Calculated properties

BEEF-vdW predicts that neutral V<sub>Al</sub> (site 1 of 5) in Al<sub>5</sub>Co<sub>2</sub>PtRu<sub>2</sub> (P4mm, tetragonal) (supercell of 40 atoms) (remark: doubtful) has a net spin moment of the cell of 0.001 μB.
GGA-PBEsol gives BaRh<sub>2</sub>Si<sub>2</sub> (P2<sub>1</sub>/c, monoclinic) a formation energy of -0.90 eV per atom.
GGA-PBEsol predicts that the (110) facet of orthorhombic LaO<sub>4</sub>Ta (11.4 Å thick layer) has an electron affinity of 1.81 eV.
GGA-PBEsol gives the (010) facet of AgSbSe (Pnma, orthorhombic) (6.4 Å thick layer) a surface energy of 0.25 J/m².